At the HSE06 hybrid DFT level, MgO<sub>4</sub>Ti<sub>2</sub> (Cmcm, no. 63) shows an average DOS within approximately ±0.4 eV of the Fermi level of 0.240 states/eV per atom. According to TM, Al<sub>3</sub>Ru<sub>2</sub>Zn (P4/mmm, no. 123) has an average DOS within approximately ±0.2 eV of the Fermi level of 0.278 states/eV per atom. At the mBEEF level, Co<sub>2</sub>Ni (I4<sub>1</sub>/amd, no. 141) shows a magnetic moment of 1.5 μ_B/atom. At the r2SCAN+SOC level, AuGa<sub>3</sub>Sc<sub>4</sub> (Pmm2, no. 25) shows an average DOS within approximately ±0.4 eV of the Fermi level of 0.724 states/eV per atom. At the HSE06 hybrid DFT level, Ru2Al3 (I4/mmm) shows an average DOS within approximately ±0.4 eV of the Fermi level of 0.191 states/eV per atom. At the DD-r2SCANH level, C substituting for O (site 2 of 4) in CaAl2O4 (P21/m) (1 in 32) shows a calculated largest energy gap near the Fermi level of 4.363 eV, a calculated HOMO-LUMO gap of 4.363 eV, a total magnetization of the cell of 2 μ_B and a maximum atom-resolved spin moment of 1.083 μ_B. According to rVV10, SnTaTi (I4/mmm, no. 139) has an average DOS within approximately ±0.2 eV of the Fermi level of 0.702 states/eV per atom, a c<sub>11</sub> of 137.2 GPa, a c<sub>12</sub> of 137.9 GPa, a c<sub>13</sub> of 75.56 GPa, a c<sub>33</sub> of 240.2 GPa and a c<sub>44</sub> of 14.66 GPa. According to AM05, Ca<sub>6</sub>OSSi<sub>2</sub> (C2/m, no. 12) has an electron band mass of 0.23 mₑ.